DFT results

- Li7BiO6 (R3), on the lattice of Li7NbO6: r²SCAN average electron effective mass 0.91 mₑ
- SrCrO2 (P4/mmm): HSE06 cell volume per atom 13.7 Å³ per atom
- MgGa₂SiAs₄ (C2): r²SCAN cell volume per atom 23.1 Å³ per atom
- Hf2Fe6B (Fm-3m): r²SCAN magnetization M 0.99 μB/atom
- Co₂NiSn (P4/mmm): SevenNet-l3i5 (machine-learned potential) C44 85.15 GPa, Voigt-Reuss-Hill Poisson ratio ν_VRH 0.332, isotropic aggregate VP 5.075 km/s, transverse acoustic velocity vT in polycrystalline form 2.545 km/s, Debye characteristic temperature from elastic data 360.8 K
- Ba₃Sr₃Zn₂CdIn₃ (Imm2): GGA-PBEsol calculated E_gap 0.00 eV
- PdAuSn₄ (P4/mmm): r²SCAN cell volume per atom 24.0 Å³ per atom
- WMn₂Ni (P4/mmm): MACE-MPA-0 (machine-learned potential) C44 131.3 GPa, Voigt-Reuss-Hill Poisson ratio ν_VRH 0.290, isotropic aggregate VP 5.210 km/s, transverse acoustic velocity vT in polycrystalline form 2.831 km/s, Debye characteristic temperature from elastic data 407.4 K
- InGa7Se7S (P3m1), +3% biaxial strain in the (0001) plane, other dimensions held: PET-OMAD-S+D3(BJ) (machine-learned potential) strain energy per atom 14.72 meV per atom, average in-plane normal stress (+ tensile, − compressive) 3.186 GPa
- PbB₂Te₄ (I422): HSE06 calculated E_gap 1.41 eV
- Lu4CGa2 (I4/mmm): HSE06 N(E) within ~0.2 eV of EF 0.213 states/eV per atom, modulus of rigidity (Hill average) 26.74 GPa, Young's modulus (Voigt–Reuss–Hill average) 71.42 GPa, C11 172.9 GPa, C12 5.81 GPa, C13 45.81 GPa
- Na₄Ba₂SrCaBi₄ (C2/m): SevenNet-0 (machine-learned potential) B0 22 GPa
- MnIr₂Ge (Fm3̄m), on the lattice of ZnIr2Ge: LDA (VWN) N(E) within ~0.2 eV of EF 0.824 states/eV per atom, mean carrier speed at the Fermi energy 2.719 10⁵ m/s, spin polarisation near the Fermi level -18.96 %, maximum local spin moment 3.528 μ_B
- Cs₂NiF₅ (P4/mmm): HISS magnetization M 0.00 μB/atom
- Ir₂Sn (Pnma): N12 cell volume per atom 15.9 Å³ per atom
- AuAl3In2Se8 (P-4): r²SCAN E_onset (α = 10 μm⁻¹) 2.776 eV, reflectance (589 nm) 23.25 %, RI at 589 nm 2.850, optical constant k at λ = 589 nm 0.181, RI at 193 nm 2.411, optical constant k at λ = 193 nm 1.912
- C22H19NOSe (P1), at 2 GPa: r2SCAN+rVV10 calculated minimum vertical band gap 2.253 eV
- RhPt₅Ag₄ (P4/mmm): SOGGA (remark: doubtful: it includes the strain energy of another functional's geometry) ΔEf 0.06 eV/atom
- Ni₃In₂Te₂ (C2/m): HSE06 calculated E_gap 0.00 eV
- VMo₂ (I4/mmm): GGA-PBEsol N(E) within ~0.2 eV of EF 0.521 states/eV per atom, mean carrier speed at the Fermi energy 6.950 10⁵ m/s
- Lu6TeO12 (R-3), on the lattice of Bi6TeO12: r²SCAN average nearest-neighbor distance 2.191 Å, Lu-site bond length averaged over the 7 nearest neighbours 2.493 Å
- LaIrBiO₆ (P3̄1c): HSE06 calculated E_gap 0.00 eV
- CsScMnI₆ (P312): MS1 calculated E_gap 2.35 eV
- V2CrFe9 (P4/mmm): r²SCAN (remark: doubtful) N(E) within ~0.4 eV of EF 0.669 states/eV per atom, spin polarisation near the Fermi level -80.63 %, maximum local spin moment 3.138 μ_B